First-principles data

6-atom Sb cluster on single-layer hexagonal BN, lowest-energy structure found, unreacted with the surface
functional: HSE06+D3(BJ)//r2SCAN+rVV10
remark: the same calculation in r2SCAN+rVV10 missed its lab check
E_b = [n E_adatom/slab − E_cluster/slab − (n − 1) E_slab]/n: 2.19 eV
binding energy per atom relative to free atoms (positive = bound): 2.43 eV
energy to split into supported clusters of 4 and 2 atoms: 1.51 eV

Au_5 cluster on uncovered β-Si3N4(0001), lowest-energy structure found, unreacted with the surface
functional: rev-vdW-DF2
remark: the same calculation in r2SCAN+rVV10 missed its lab check; the surface is metastable, as it has a lower form
E_b = [n E_adatom/slab − E_cluster/slab − (n − 1) E_slab]/n: 0.60 eV
single-atom removal energy, referenced to an isolated adatom on the surface: 0.66 eV
per-atom energy with the bulk metal as zero: 0.29 eV
binding energy per atom relative to free atoms (positive = bound): 3.08 eV
energy to split into supported clusters of 3 and 2 atoms: 0.22 eV

Mn ad-cluster of 6 atoms on Cu(111), lowest-energy structure found, unreacted with the surface
functional: DFT (PBEsol)
remark: the same calculation in r2SCAN+rVV10 missed its lab check
E_b = [n E_adatom/slab − E_cluster/slab − (n − 1) E_slab]/n: 0.45 eV
single-atom removal energy, referenced to an isolated adatom on the surface: 0.69 eV
binding energy per atom relative to free atoms (positive = bound): 3.30 eV
energy to split into supported clusters of 4 and 2 atoms: 1.30 eV
energy to split into supported clusters of 3 and 3 atoms: 1.22 eV

Sn6 cluster adsorbed on graphene, lowest-energy structure found, unreacted with the surface
functional: DFT (PBEsol)
remark: the same calculation in r2SCAN+rVV10 missed its lab check
E_b = [n E_adatom/slab − E_cluster/slab − (n − 1) E_slab]/n: 2.48 eV
single-atom removal energy, referenced to an isolated adatom on the surface: 3.44 eV
energy to split into supported clusters of 4 and 2 atoms: 4.37 eV
energy to split into supported clusters of 3 and 3 atoms: 5.02 eV

3-atom In cluster on Ru(0001), with a full layer of H in fcc hollows, lowest-energy structure found, unreacted with the surface
functional: r2SCAN+rVV10
remark: this method missed its lab check
E_b = [n E_adatom/slab − E_cluster/slab − (n − 1) E_slab]/n: 0.05 eV
single-atom removal energy, referenced to an isolated adatom on the surface: 0.12 eV
binding energy per atom relative to free atoms (positive = bound): 2.61 eV

a 2-atom Ni cluster on θ-TaN(0001), with a full layer of NH in the places of the next N, lowest form found, unreacted with the surface
functional: RPBE
remark: the same calculation in r2SCAN+rVV10 missed its lab check; rests on an intact structure that is metastable against reacting with the surface; an idealized termination
E_b = [n E_adatom/slab − E_cluster/slab − (n − 1) E_slab]/n: 0.09 eV
single-atom removal energy, referenced to an isolated adatom on the surface: 0.17 eV
per-atom energy with the bulk metal as zero: 2.32 eV
binding energy per atom relative to free atoms (positive = bound): 1.81 eV

a 2-atom Rh cluster on bare TaC(100), lowest form found, unreacted with the surface
functional: r2SCAN+rVV10
remark: this method missed its lab check
E_b = [n E_adatom/slab − E_cluster/slab − (n − 1) E_slab]/n: 0.31 eV
single-atom removal energy, referenced to an isolated adatom on the surface: 0.63 eV
per-atom energy with the bulk metal as zero: 0.75 eV
binding energy per atom relative to free atoms (positive = bound): 5.04 eV

3-atom Pt cluster on bare NiSi(010), in the setting Pnma, whose b is the shortest axis, energetically lowest form found, including reactive binding to the surface
functional: RPBE
remark: the same calculation in r2SCAN+rVV10 missed its lab check; may include a change of the surface itself; it reacts with the surface, and a lower structure may well be missing; the thin slab distorts; the surface is metastable, as it has a lower form
E_b = [n E_adatom/slab − E_cluster/slab − (n − 1) E_slab]/n: 0.12 eV
per-atom energy with the bulk metal as zero: -1.14 eV
binding energy per atom relative to free atoms (positive = bound): 5.96 eV

W4 on S-deficient monolayer MoS2 (freestanding, one S vacancy per 16 top S sites), lowest-energy structure found, unreacted with the surface
functional: rev-vdW-DF2
remark: the same calculation in r2SCAN+rVV10 missed its lab check; each separated part has a vacancy of its own; rests on an intact structure that is metastable against reacting with the surface
E_b = [n E_adatom/slab − E_cluster/slab − (n − 1) E_slab]/n: 0.74 eV
single-atom removal energy, referenced to an isolated adatom on the surface: 1.46 eV
energy to split into supported clusters of 2 and 2 atoms: 1.67 eV

a 4-atom Ru cluster on bare rutile TiO2(110), lowest form found, unreacted with the surface
functional: HSE06+D3(BJ)//r2SCAN+rVV10
remark: the same calculation in r2SCAN+rVV10 missed its lab check; depends on the slab's thickness
E_b = [n E_adatom/slab − E_cluster/slab − (n − 1) E_slab]/n: 1.18 eV
binding energy per atom relative to free atoms (positive = bound): 3.50 eV
energy to split into supported clusters of 2 and 2 atoms: 2.11 eV

Pd_4 on Si(111):CH3, one CH3 per outermost Si atom, lowest-energy structure found, unreacted with the surface
functional: rev-vdW-DF2
remark: the same calculation in r2SCAN+rVV10 missed its lab check; may include a change of the surface itself; an atom lies within the surface; includes the cost of raising sunken adatoms to the surface; a much lower form may have been missed; rests on an intact structure that is metastable against reacting with the surface
E_b = [n E_adatom/slab − E_cluster/slab − (n − 1) E_slab]/n: -1.13 eV
single-atom removal energy, referenced to an isolated adatom on the surface: -0.48 eV

a 3-atom W cluster on bare TiN(100), lowest form found, unreacted with the surface
functional: RPBE
remark: the same calculation in r2SCAN+rVV10 missed its lab check
E_b = [n E_adatom/slab − E_cluster/slab − (n − 1) E_slab]/n: 1.75 eV
single-atom removal energy, referenced to an isolated adatom on the surface: 2.42 eV
per-atom energy with the bulk metal as zero: 3.12 eV
binding energy per atom relative to free atoms (positive = bound): 4.53 eV

Pt_2 cluster on the clean m-HfO2(-111) surface, lowest-energy structure found, unreacted with the surface
functional: HSE06+D3(BJ)//r2SCAN+rVV10
remark: the same calculation in r2SCAN+rVV10 missed its lab check; rests on an intact structure that is metastable against reacting with the surface; a lower structure may have been missed
E_b = [n E_adatom/slab − E_cluster/slab − (n − 1) E_slab]/n: 0.68 eV
single-atom removal energy, referenced to an isolated adatom on the surface: 1.36 eV

5-atom Mo cluster on the unpassivated (001) surface of β-Mo2N-type tetragonal W2N, lowest-energy structure found, unreacted with the surface
functional: RPBE
remark: the same calculation in r2SCAN+rVV10 missed its lab check; rests on an intact structure that is metastable against reacting with the surface; the surface is metastable, as it has a lower form
E_b = [n E_adatom/slab − E_cluster/slab − (n − 1) E_slab]/n: 0.70 eV
single-atom removal energy, referenced to an isolated adatom on the surface: 0.80 eV
per-atom energy with the bulk metal as zero: 1.13 eV
binding energy per atom relative to free atoms (positive = bound): 4.52 eV
energy to split into supported clusters of 3 and 2 atoms: 1.67 eV

a 5-atom Rh cluster on bare wurtzite ZnO(10-10), lowest form found, unreacted with the surface
functional: r2SCAN+rVV10
remark: this method missed its lab check
E_b = [n E_adatom/slab − E_cluster/slab − (n − 1) E_slab]/n: 1.45 eV
single-atom removal energy, referenced to an isolated adatom on the surface: 2.15 eV
per-atom energy with the bulk metal as zero: 2.00 eV
binding energy per atom relative to free atoms (positive = bound): 3.79 eV

cluster of 5 Ag atoms on α-cristobalite SiO2(101) with 4.9 surface F per nm², lowest-energy structure found, unreacted with the surface
functional: r2SCAN+rVV10
remark: this method missed its lab check; the program warned about an electronic state
E_b = [n E_adatom/slab − E_cluster/slab − (n − 1) E_slab]/n: 1.30 eV
single-atom removal energy, referenced to an isolated adatom on the surface: 1.68 eV
per-atom energy with the bulk metal as zero: 1.63 eV
binding energy per atom relative to free atoms (positive = bound): 1.54 eV
energy to split into supported clusters of 3 and 2 atoms: 1.98 eV

Ta_2 on clean TiC(100), lowest-energy structure found, unreacted with the surface
functional: r2SCAN+rVV10
remark: this method missed its lab check
E_b = [n E_adatom/slab − E_cluster/slab − (n − 1) E_slab]/n: 0.29 eV
single-atom removal energy, referenced to an isolated adatom on the surface: 0.57 eV
per-atom energy with the bulk metal as zero: 2.32 eV
binding energy per atom relative to free atoms (positive = bound): 5.98 eV

Cu_2 on clean GaN(10-10), lowest-energy structure found, unreacted with the surface
functional: HSE06+D3(BJ)//r2SCAN+rVV10
remark: the same calculation in r2SCAN+rVV10 missed its lab check; the flat form isn't level
E_b = [n E_adatom/slab − E_cluster/slab − (n − 1) E_slab]/n: 0.42 eV
single-atom removal energy, referenced to an isolated adatom on the surface: 0.84 eV
binding energy per atom relative to free atoms (positive = bound): 2.56 eV

supported Cu_5 cluster on bare α-Al2O3(0001), lowest-energy structure found, unreacted with the surface
functional: rev-vdW-DF2
remark: the same calculation in r2SCAN+rVV10 missed its lab check; the flat form isn't level
E_b = [n E_adatom/slab − E_cluster/slab − (n − 1) E_slab]/n: 1.32 eV
single-atom removal energy, referenced to an isolated adatom on the surface: 1.55 eV
per-atom energy with the bulk metal as zero: 1.21 eV
binding energy per atom relative to free atoms (positive = bound): 2.39 eV
energy to split into supported clusters of 3 and 2 atoms: 1.26 eV

Mg ad-cluster of 5 atoms on W(110), lowest-energy structure found, unreacted with the surface
functional: DFT (PBEsol)
remark: the same calculation in r2SCAN+rVV10 missed its lab check
E_b = [n E_adatom/slab − E_cluster/slab − (n − 1) E_slab]/n: 0.09 eV
single-atom removal energy, referenced to an isolated adatom on the surface: 0.18 eV
per-atom energy with the bulk metal as zero: -0.65 eV
binding energy per atom relative to free atoms (positive = bound): 2.36 eV
energy to split into supported clusters of 3 and 2 atoms: 0.25 eV

Co_2 on clean ZrN(100), lowest-energy structure found, unreacted with the surface
functional: RPBE
remark: the same calculation in r2SCAN+rVV10 missed its lab check
E_b = [n E_adatom/slab − E_cluster/slab − (n − 1) E_slab]/n: 0.41 eV
single-atom removal energy, referenced to an isolated adatom on the surface: 0.82 eV
per-atom energy with the bulk metal as zero: 1.47 eV
binding energy per atom relative to free atoms (positive = bound): 2.88 eV

Ru ad-cluster of 5 atoms on Ag(111), lowest-energy structure found, unreacted with the surface
functional: r2SCAN+rVV10
remark: this method missed its lab check; its magnetic state differs between methods
E_b = [n E_adatom/slab − E_cluster/slab − (n − 1) E_slab]/n: 1.61 eV
single-atom removal energy, referenced to an isolated adatom on the surface: 1.79 eV
per-atom energy with the bulk metal as zero: 2.38 eV
binding energy per atom relative to free atoms (positive = bound): 4.29 eV
energy to split into supported clusters of 3 and 2 atoms: 2.42 eV

Ni_3 cluster supported on a MoSe2 monolayer, lowest-energy structure found, unreacted with the surface
functional: DFT (PBEsol)
remark: the same calculation in r2SCAN+rVV10 missed its lab check; rests on an intact structure that is metastable against reacting with the surface
E_b = [n E_adatom/slab − E_cluster/slab − (n − 1) E_slab]/n: 0.05 eV
single-atom removal energy, referenced to an isolated adatom on the surface: 0.21 eV
per-atom energy with the bulk metal as zero: 1.82 eV
binding energy per atom relative to free atoms (positive = bound): 3.64 eV

Mn_5 on clean AlN(10-10), lowest-energy structure found, unreacted with the surface
functional: DFT (PBEsol)
remark: the same calculation in r2SCAN+rVV10 missed its lab check
E_b = [n E_adatom/slab − E_cluster/slab − (n − 1) E_slab]/n: 0.76 eV
single-atom removal energy, referenced to an isolated adatom on the surface: 1.40 eV
binding energy per atom relative to free atoms (positive = bound): 3.11 eV
energy to split into supported clusters of 3 and 2 atoms: 1.47 eV